First-principles data

* Cu-In compound Cu5In2 (#66): WC electronic density of states near the Fermi level (within about 0.4 eV) 0.312 states/eV per atom
* Ge4P5N3 (#146), on the lattice of Sn4P5N3: r²SCAN electronic density of states near the Fermi level (within about 0.4 eV) 0.274 states/eV per atom
* titanium tantalum vanadium sulfide (TiTa2VS8) (#10), on the lattice of HfTa2VS8: r2SCAN+rVV10 electronic density of states near the Fermi level (within about 0.4 eV) 0.436 states/eV per atom, near-E_F spin polarization 33.88 %, max. atomic spin moment m_s 1.665 Bohr magnetons
* copper indium germanide (Cu9In2Ge) (#139), I4/mmm order with 67% unlike pairs: GGA-PBEsol (remark: doubtful) electronic density of states near the Fermi level (within about 0.4 eV) 0.282 states/eV per atom, energy difference ΔE with respect to the P4/mmm ordered configuration 9.342 meV/atom
* strontium manganese iron oxide (Sr3MnFeO7) (#107): HSE12s electronic density of states near the Fermi level (within about 0.4 eV) 0.069 states/eV per atom, near-E_F spin polarization 100 %, max. atomic spin moment m_s 3.813 Bohr magnetons
* barium niobium titanium oxide (Ba3Nb2TiO9) (#164), at 5 GPa: rMS-RPBEl electronic density of states near the Fermi level (within about 0.4 eV) 0.228 states/eV per atom
* Mo-Au compound MoAu4 (#12), +2% biaxial strain in the (010) plane: r²SCAN electronic density of states near the Fermi level (within about 0.4 eV) 0.530 states/eV per atom, max. atomic spin moment m_s 2.217 Bohr magnetons
* Hf-Sc-Ir compound HfScIr2 (#131), +2.4% uniaxial strain along [100]: vdW-DF3-opt2 (remark: doubtful: the cells may differ in a second way, such as a distortion that only some of them made, so their differences needn't come from the stated change) electronic density of states near the Fermi level (within about 0.4 eV) 0.584 states/eV per atom